Computed values

TiPb in Cmcm
functional: r2SCAN+SOC
calculated VBM–CBM gap: 0.0 eV

CaAlSi in P4/nmm
functional: r²SCAN
near-Fermi-level density of states (DOS, window half-width ≈ 0.2 eV): 0.590 states/eV per atom
direction-averaged Drude plasma frequency: 4.473 eV
Drude ħω_p (ab-plane component): 4.966 eV
c-axis unscreened plasma energy: 3.272 eV
orientationally averaged ρλ figure of merit: 14.05 10⁻¹⁶ Ω m²
in-plane ρ0 × λ (⊥ c): 12.00 10⁻¹⁶ Ω m²

Si3C in P3m1, at a pressure of 10 GPa
functional: HISS
calculated VBM–CBM gap: 0.0 eV

ordered CsNa1.5Li0.5As in Pm
functional: HSE06
average volume per atom: 32 Å^3/atom

AuCuZnAl in P4mm
functional: PET-OMat-S (machine-learned potential)
elastic tensor component C44: 56.87 GPa
Poisson's ratio (Voigt–Reuss–Hill average): 0.407

SrMgIn2 in Fm-3m
functional: r²SCAN
average volume per atom: 28 Å^3/atom

ordered BeMgSe1.5S0.5 in Cm
functional: WC
electron effective mass: 0.52 m₀

ordered Ba0.5Sr2.5SiO5 in Fmm2
functional: evGW@r2SCAN
calculated VBM–CBM gap: 6.1 eV